Task: estimate the r2SCAN on r2SCAN+rVV10 geometries result for a C atom (in C4H4; bonded to H and 2 C, and to W of the surface) of reacted thiophene (split into C4H4 (on W) and S (on W)) on adsorbate-free W(110) (surface concentration Γ = 0.88 nm⁻²) (remark: other products may be lower).
Answer: net Bader charge of the carbon atom in the ground state -0.21 e, QTAIM charge of C in the presence of the core hole, including the hole's charge -1.27 e and adsorbate's uptake of Bader electrons in response to core ionisation (overstates the charge transfer) 0.85

Task: estimate the optB88-vdW//rev-vdW-DF2 result for an adlayer of SiF on Ir(211) (1.09 nm² cell) (remark: at best metastable in rev-vdW-DF2; a forced packing, past saturation).
Answer: average formation energy per adsorbate at a coverage of 12.8 nm⁻², relative to gas-phase HF, SiH4 and H2 -2.48 eV

Task: estimate the r2SCAN+rVV10 result for trisilylamine adsorbed on amorphous Al2O3 with 7.2 F per nm² (molecular adsorption, coverage 0.90 nm⁻²) (remark: one small patch, and a learned potential made the glass; the surface is metastable, as it has a lower form).
Answer: shortest N-Al bond length between adsorbate and surface 2.05 Å, largest change in Si–N bond distance upon adsorption 0.095 Å and largest change in Si–H bond distance upon adsorption -0.016 Å

Task: estimate the ωB97M-V//ωB97X-D3(BJ) result for gaseous Rh(chd) (name: (1,3-cyclohexadiene)rhodium).
Answer: Rh(5s) character of the attached electron's orbital at the anion's equilibrium geometry 65 %, C(2p) character of the attached electron's orbital at the anion's equilibrium geometry 10 %, Rh(4d) character of the attached electron's orbital at the anion's equilibrium geometry 8 %, weight of the relaxed anion's excess-electron orbital outside the span of the occupied free-atom shells 13 % and RMS orbital radius of the additional electron in the relaxed negative ion 2.7 Å

Q: What does LAK + Boltzmann transport give for Al-terminated Cmmm Al2Ti(010) with a flat, clean surface (cut with its top layer 1.89 Å above the next (Ti) layer, primitive surface cell, with the a axis shorter than b) (remark: the same calculation in r2SCAN missed its lab check on pure metals)?
A: The fraction of drift momentum lost in surface scattering, 1 - p (0 if specular) is 0.064, the Δρ·d per surface, thick-film limit, averaged over current directions is 2.48 μΩ cm nm, the thickness-normalized surface resistivity contribution, Δρ·t per surface, thick film, [100] current direction is 2.61 μΩ cm nm, the thickness-normalized surface resistivity contribution, Δρ·t per surface, thick film, [001] current direction is 2.32 μΩ cm nm, the diffuse scattering fraction 1 - p before relaxation (0 for specular scattering) is 0.072 and the (ρ_film − ρ0)·t/2 for a thick film with two identical, totally diffuse surfaces is 38.81 μΩ cm nm.

Q: What does scalar-relativistic LDA give for a pair of neutral Ne and Ta atoms in vacuum (lowest state found, referenced to the free atoms) (remark: not checked against measurements; lacks spin-orbit coupling, which matters here)?
A: The E_int at R = 0.8 Å is 190.2 eV, the E_int at R = 0.9 Å is 117.0 eV, the E_int at R = 1 Å is 73.87 eV, the E_int at R = 1.1 Å is 47.11 eV, the E_int at R = 1.2 Å is 30.09 eV and the E_int at R = 1.3 Å is 19.29 eV.

Task: estimate the RPBE//rev-vdW-DF2 result for decomposition of adsorbed CH2NH2 to adsorbed CH2 and adsorbed NH2 on Al-terminated θ-CuAl2(001).
Answer: Ea from the adsorbed reactant 1.31 eV

Q: What does r2SCAN on HSE06 geometries give for the (Te_Si + V_Si) complex in c-elemental silicon (charge +1, spin 1/2, about Cs symmetry, nucleus: Si with 3 Si at 2.34 Å, with the most spin) (remark: the isotropic part lacks core polarization)?
A: The isotropic part of the ²⁹Si hyperfine tensor is -313 MHz and the anisotropic ²⁹Si hyperfine constant b (A∥ = a + 2b) is -55.5 MHz.

Q: What does DFT (PBEsol) give for Ca-substituted rutile TiO2 (12-f.u. supercell, 1 Ca_Ti, 1 oxygen vacancy) (energetically most favorable arrangement found, stress-free (P1), referred to the ideal rutile cell with a ≤ b) (remark: the same calculation in PBEsol on the r2SCAN+rVV10 structure missed its lab check; the rutile cell is partly reconstructed; the rutile cell can't hold a distortion that may lower it)?
A: The high-frequency dielectric constant along a is 6.39, the ε∞ along b is 6.36 and the ε∞ (E ∥ c) is 7.37.

Q: What does CCSD(T)//PBE0-D3(BJ) give for the gas-phase reaction SiMe3(nBu) → SiHMe3 + C4H8 (C4H8: 1-butene) (remark: not checked against measurements)?
A: The single-step barrier height in enthalpy at 298 K is 362.2 kJ mol⁻¹.

Task: estimate the HSE06-D3//r2SCAN+rVV10 result for adsorbed O2 on CH3-terminated amorphous SiO2, with 4.1 CH3 per nm² bonded to surface Si (coverage 0.69 per nm², reacted: CH3O2 (with CH3 from the surface, on Si)) (remark: not checked against measurements; one small patch, and a learned potential made the glass; other products may be lower).
Answer: adsorption energy with surface reaction, referenced to the gas-phase molecule (exothermic negative) -1.55 eV

Q: What does HSE06 on r2SCAN geometries give for C in Fd-3m (in tension along [221], other stresses relaxed) (remark: on a coarse k-mesh that may miss the band edges)?
A: The Eg at the highest stress reached with r2SCAN is 1.78 eV.

Q: What does optB88-vdW//rev-vdW-DF2 give for the reaction Co(acac)2(g) + SiHCl3(g) + 2 H2(g) → CoSi(s) + 2 CH3CCH(g) + C2H4(g) + 2 CO(g) + 3 HCl(g) + 2 H2O(g) (acac: acetylacetonate) (remark: this method missed its lab check, putting depositions too far uphill)?
A: The reaction energy without zero-point or thermal corrections is 7.51 eV, the Gibbs free energy of reaction at 200 °C and 1 bar partial pressure of each gas is 2.49 eV, the Gibbs free energy of reaction at 300 °C and 1 bar partial pressure of each gas is 1.51 eV and the Gibbs free energy of reaction at 400 °C and 1 bar partial pressure of each gas is 0.54 eV.

Task: estimate the RPBE//r2SCAN+rVV10 result for the reaction PH3(g) → PH2* + H* (dissociative adsorption; PH2 goes to the Ge atom and H to the P atom) at the two atoms of one dimer (bare Ge and bare P) on clean Ge(001) 2×1 (surface cell area 2.56 nm²) (remark: r2SCAN+rVV10 missed its lab check on barriers).
Answer: TS energy vs. separated reactants 0.44 eV and reverse barrier 1.23 eV

Q: What does hybrid DFT (HSE06) give for Ge-doped m-Hf0.5Zr0.5O2 (P21/c), 25 cat% Ge (fully relaxed Hf12Zr12Ge8O64 supercell, one special quasi-random structure) (remark: not checked against measurements; the monoclinic phase is strongly distorted)?
A: The ε∞ (mean) is 4.31.

Task: estimate the hybrid DFT (HSE06) result for Sb2SrZn in Pnma, No. 62 (relaxed using the r2SCAN functional, b the shortest axis and a the longest) (remark: without dispersion, so weakly bound layers or chains may lie too far apart; its Fermi surface is small, so slight doping could change this greatly).
Answer: mean Fermi velocity vF 5.91 ×10⁵ m/s

Task: estimate the r2SCAN-D4//ωB97X-D3(BJ) result for the gas-phase ion-pair formation e⁻ + GaF3(OMe2) → GaF2(OMe2)⁺ + F⁻ + e⁻ (remark: not checked against measurements).
Answer: thermochemical threshold at 0 K 9.36 eV

Q: What does r2SCAN-D4//ωB97X-D3(BJ) give for gaseous AsH2(iPr) (name: isopropylarsine) (remark: this method's mean absolute error is over its lab check's limit)?
A: The vertical IP is 9.08 eV.

Task: estimate the r2SCAN-D4/SMD//B3LYP-D4 result for the aqueous GeCl2(OH)-OGeH3 + HF + H3O⁺ reaction (Ge–O cleavage, GeO2 cluster model) (microsolvated by 3 additional H2O, c(preassociated etchant) = 1 mol/L, associative path) (remark: this method missed its lab check).
Answer: Gibbs free energy of the reactant complex relative to the separated reactants at 25 °C 25.1 kJ mol⁻¹, free energy of TS1 (Ge–F formation with H transfer) relative to the isolated reactants at 25 °C 39.9 kJ mol⁻¹, G_rel of the 1st intermediate (adduct, T = 25 °C, referenced to separated reactants) 24.4 kJ mol⁻¹, second-intermediate free energy referenced to the free reactants (adduct, 25 °C) 15.7 kJ mol⁻¹ and ΔG of the product complex vs. separated reactants (25 °C) 20.9 kJ mol⁻¹

Q: What does DFT (r2SCAN) give for the Ir_i defect in β-trisilicon tetranitride (M_tot = 0 μ_B at q = -1, M_tot = 1 μ_B at q = -2) (remark: one charge is never the lowest (negative U))?
A: The generalised configuration coordinate offset ΔQ between the -1 and -2 charge states is 9.28 amu^½ Å and the largest atom displacement on changing charge state, -1/-2 is 0.56 Å.

Q: What does r2SCAN+rVV10 with HSE06 band edges give for the O_i defect in zinc-blende gallium(III) antimonide in F-43m, No. 216 (remark: a lower state may be missing; a further charge may be stable)?
A: The only thermodynamically stable charge state is 0.00 e.

Task: estimate the HSE06 on r2SCAN geometries result for a Ga atom (bonded to 4 O; to 5 O without the defect; 3.90 Å from the defect) at an O vacancy (charge +2; the missing O was bonded to 1 In, 1 Ga and 1 Zn; nearest metals Zn at 1.7 Å, In at 2.1 Å, Ga at 2.9 Å, Zn at 3.2 Å and Zn at 3.5 Å) in a-InGaZnO4 (cooling rate 270 K/ps) (remark: such values missed their lab check; a learned potential made the glass; includes a lasting rearrangement of the glass; the sign means little, as η is near 1).
Answer: ⁷¹Ga NMR quadrupolar coupling parameter C_Q 24.8 MHz

Task: estimate the ωB97X-D3(BJ) result for gaseous SnCl3(OEt)⁺ (doublet, cation of: trichloro(ethoxo)tin) (remark: the ion is at best metastable).
Answer: maximum Hirshfeld spin population on a single Cl atom 0.01 and Hirshfeld spin population ρs(OEt) 0.98

Task: estimate the r2SCAN+rVV10 result for an unsupported (100) thin film of I41/amd anatase TiO2 with a thickness of 9 metal-atom layers (uncovered surfaces) (remark: not checked against measurements).
Answer: mean bond length of surface oxygen with 2 cation neighbours 1.83 Å, mean net Bader charge of surface O coordinated to 2 metal atoms -1.03 e, mean bond length of surface oxygen with 3 cation neighbours 2.00 Å and mean net Bader charge of surface O coordinated to 3 metal atoms -1.25 e